DFT results

Within r2SCAN+rVV10 with HSE06 band edges, a chlorine interstitial defect in trigonal Te (P3121, trigonal) (remark: an unsure finite-size correction; a lower state may be missing; spin-orbit coupling matters here, and is left out; a charge may not be stable; this method missed its lab check) is found to have a (+1/-1) transition level above the valence band of 0.53 eV and a (+1/-1) transition level below the conduction band of 0.08 eV.
Within harmonic transition-state theory on r2SCAN+rVV10//rev-vdW-DF2, bond scission in adsorbed COH yielding CO* + H* on the Ni/Si termination of NiSi(010) (Miller indices for b < a < c) (remark: the same calculation in rev-vdW-DF2 missed its lab check on barriers) is found to have a log₁₀ of the forward rate constant kf (s⁻¹) at 200 °C of 9.1, a log₁₀ of the forward rate constant kf (s⁻¹) at 300 °C of 9.7, a log₁₀ of the forward rate constant kf (s⁻¹) at 400 °C of 10.1 and a lg(k_rev/s⁻¹) at 300 °C, site-normalised, unit coverages of 1.3.
Within r2SCAN+rVV10, SiPh(OMe)3 adsorbed on 4H-SiC(0001), with one OH on each top Si atom (coverage 0.56 per nm², intact) (remark: not checked against measurements; an idealized termination) is found to have an E_slab+ads − E_slab − E_ads,free of -0.95 eV.
the conversion of adsorbed MoI2 and adsorbed hydrogen into adsorbed MoI and adsorbed HI on Mo(321) was studied in harmonic transition-state theory on rev-vdW-DF2 (remark: this method missed its lab check on barriers; no saddle, and the path may rise further), where its log10 k_fwd (s⁻¹ per site, unit coverages) at 200 °C equals -13.4, its log10 k_fwd (s⁻¹ per site, unit coverages) at 300 °C equals -8.6 and its log10 k_fwd (s⁻¹ per site, unit coverages) at 400 °C equals -5.3.
initially bare amorphous InGaZnO4, after replacing 6.0 O per nm² by 2 F each (1.16 nm² cell) was studied in r2SCAN+rVV10 (remark: one patch of a glass that a learned potential made), where its mean Bader charge (added F bonded to 1 Ga and 1 Zn) equals -0.75 e, its mean F-Zn bond length (added F bonded to 1 Ga and 1 Zn) equals 2.113 Å and its mean F-Ga bond length (added F bonded to 1 Ga and 1 Zn) equals 1.847 Å.
Within PBEsol, the band of the bend of OH bonded to Hf (3 modes per cell) at the reacting site before the step O-H* + HfI4 → O-HfI3* + HI on hydroxylated (-111)-oriented monoclinic HfO2 surface with 2.3 × 10¹⁴ terminal and 2.3 × 10¹⁴ bridging OH per cm² (1.3 nm² cell) (remark: such values missed their lab check in r2SCAN+rVV10) is found to have a mean harmonic wavenumber weighted by IR intensity of 687 cm^-1.
The reaction Al(OCH3)* + F* + Si(CH3)3(OCH3)(g) → Al(OCH3)2* + SiF(CH3)3(g) at a top Al atom (originally bonded to 3 F and 3 O) on fluorinated alpha-Al2O3(0001), 10.2 F/nm² (in a rebuilt form of the surface, 1.37 nm² cell) was studied in HSE06-D3(BJ)//r2SCAN+rVV10 (remark: not checked against measurements; the starting site has a lower form; the surface has many rebuilt forms, and lower ones may exist), where its ligand-uptake reaction energy equals -0.72 eV.
R3m InGaZnO4 with 25% of the Zn atoms replaced by Si (3.1×10²¹ cm⁻³) (crystal with Ga and Zn in separate layers, periodic array of neutral dopants, at the undoped r2SCAN lattice, no spin-orbit coupling) was studied in r²SCAN (remark: the same calculation in HSE06 missed its lab check), where its ΔEBM (pristine host, rigid-band model, equal electron density) equals 2.686 eV, its optical effective mass of the undoped host in the rigid-band approximation at the same electron concentration equals 0.797 m_0 and its unscreened plasmon energy of the undoped host at matched electron density in the rigid-band approximation (RBA) equals 3.26 eV.
Within r²SCAN, the (111) interface with fcc Au below and fcc Ir above (listed from the bottom up, matched at 12:13 surface cells, strained by up to 1.5%, each crystal's close-packed rows turned from the last one's by 16°) (remark: an idealized interface) is found to have an interplanar spacing across the interface between the lower Au and upper Ir crystals of 2.42 Å and a shortest Au–Ir distance across the interface between the lower Au and upper Ir slabs of 2.86 Å.
Si on B's site beside a vacancy of N in free-standing monolayer h-BN was studied in r2SCAN+rVV10, where its favoured charge state q for EF in the middle of the gap equals 0.00 e.
[Ga(C2H4NO2)(OH)(H2O)3]⁺(aq) (octahedral, singlet, ligand bound by 1 amine N and 1 carboxyl O; ligand, in any protonation state: glycinate) was studied in B3LYP-D4/C-PCM with no outer waters, where its highest vibrational wavenumber in the harmonic approximation equals 3818 cm^-1.
gaseous InMe2(Me-amd) (name: (N,N'-dimethylacetamidinato)dimethylindium) was studied in r2SCAN-D4//ωB97X-D3(BJ) (remark: not checked against measurements), where its vertical ionization energy equals 7.31 eV and its adiabatic ionization potential equals 6.95 eV.